First-principles data

r²SCAN+rVV10 run on Pd₇Se₂(001)/molybdenum diselenide (0001) interface (remark: this method failed a lab check: work of separation) finished: work per unit area to separate the interface into two free surfaces = 0.93 J/m2
r²SCAN+rVV10 run on Bi₂Al₄O₉(010)/tungsten disulfide (0001) interface finished: work per unit area to separate the interface into two free surfaces = 0.18 J/m2, shortest distance across the interface = 3.45 Å, interface dipole Δ = 0.00 eV
r²SCAN+rVV10 run on ruthenium(0001)/orthorhombic perovskite-structured lanthanum gallate (120) interface (remark: the interface didn't stay intact; this method failed a lab check: a work of adhesion's change between two substrates) finished: reversible work per unit area to separate the interface into two free surfaces = 1.60 J/m2, work of adhesion (limited to the metal's work of cohesion) = 1.60 J/m2, contact angle θ = 120 °
r²SCAN+rVV10 run on magnesium(0001)/CrB-structured niobium monoboride (010) interface finished: reversible work per unit area to separate the interface into two free surfaces = 2.67 J/m2, work of adhesion (limited to the metal's work of cohesion) = 1.33 J/m2, contact angle θ = 0 °, interfacial distance = 2.09 Å
r²SCAN+rVV10 run on iridium(111)/aluminum phosphate (101̄0) interface (remark: this method failed a lab check: work of separation) finished: work per unit area to separate the interface into two free surfaces = 0.76 J/m2
r²SCAN+rVV10 run on LSO(101̄)/indium arsenide (110) interface finished: work per unit area to separate the interface into two free surfaces = 0.46 J/m2, shortest distance across the interface = 2.18 Å, interface dipole Δ = 0.42 eV
r²SCAN+rVV10 run on P63mc GaN(11-20) on Pa-3 FeS2(100) finished: work per unit area to separate the interface into two free surfaces = 2.32 J/m2, shortest distance across the interface = 2.20 Å, interface dipole Δ = 0.14 eV
r²SCAN+rVV10 run on NdCd(100)/germanium monosulfide (001) interface (remark: this method failed a lab check: work of separation) finished: work per unit area to separate the interface into two free surfaces = 1.00 J/m2